Computed values

Crystal, Space group, Method, Magnetic moment on the silicon atom [μB]
Fe4Co8Ga3Si, "R-3m, rhombohedral", r2SCAN, -0.04